Formula  Symmetry  Case  Method  Surface energy [J/m2]
rhombohedral AlNbC2(10-10)  R-3m  9.0 Å thin film  r2SCAN  3.1
hexagonal Ni3Sn(10-10)  P6_3/mmc  4.5 Å thin film  PBEsol  1.6